Calculations on BaCa2Pd in #63 with DFT (r2SCAN) (remark: metallic, and in good metals electrons carry most of the heat) yield a B/G of 2.03, a longitudinal wave speed cL of 3.02 km s⁻¹, a S-wave velocity VS of 1.65 km s⁻¹, a Debye sound velocity vD of 1.84 km s⁻¹, a θ_Debye of 165 K and a κL,min of 0.32 W/(m K).